{"formula": "fluorinated m-HfO2(-111) (18.3 F/nm²) with adsorbed NH", "case": "0.76 intact molecules per nm²", "xc": "r²SCAN+rVV10", "remark": "the surface is metastable, as it has a lower form; a bond of the surface opens", "shortest N(adsorbate)-Hf(surface) bond length [angstrom]": 2.21, "shortest N(adsorbate)-O(surface) bond length [angstrom]": 1.46, "largest N-H bond length change upon adsorption [angstrom]": -0.018}
{"formula": "atomic N adsorbed on Hf/N-terminated HfN(100)", "xc": "rev-vdW-DF2", "remark": "the program warned about an electronic state", "shortest adsorbate-to-substrate N–Hf bond distance [angstrom]": 2.00}
{"formula": "Si-terminated HfSi(210) (lattice constants b < c < a) with adsorbed SiN(CH3)2", "xc": "rev-vdW-DF2", "shortest adsorbate-to-substrate N–Hf bond distance [angstrom]": 2.28, "shortest bond between an Si atom of the adsorbate and an Si atom of the surface [angstrom]": 2.40, "shortest adsorbate-to-substrate Si–Hf bond distance [angstrom]": 2.72, "length of the C–N bond in the adsorbed state [angstrom]": 1.48, "length of the N–Si bond in the adsorbed state [angstrom]": 1.89}